compound	symmetry	system	method	E_surf [J m⁻²]
(0 0 1)-oriented Nb₂PS₁₀ surface	P2₁2₁2, #18	S termination above 2 S	r²SCAN+rVV10	0.12
(011̄2)-oriented Fe₃VZr₂ surface	R3̄m, #166	a half-occupied layer of VFe termination above Zr	DFT (r2SCAN)	2.40
(011̄2)-oriented NiO₃Pd surface	R3̄, #148	2 O termination above Ni	r²SCAN+U	1.47
CuAl2-type Ta2Ni	I4/mcm	(101) surface, ending in Ta over Ni	DFT (r2SCAN)	3.00
(0 0 1)-oriented CsErS₄Si surface	P2₁2₁2₁, #19	Cs termination above S	r²SCAN+rVV10	0.26
(1 0 1)-oriented Cu₂GdSi₂ surface	I4/mmm, #139	a half-occupied layer of Gd termination above Cu	DFT (r2SCAN)	1.68
(1 1 0)-oriented NbNi₄Rh surface	F4̄3m, #216	a half-occupied layer of Ni termination above NbNi₂Rh	DFT (r2SCAN)	2.60
(1 0 0)-oriented Cr₂Ti surface	Fd3̄m, #227	a half-occupied layer of Cr termination above Ti	DFT (r2SCAN)	3.26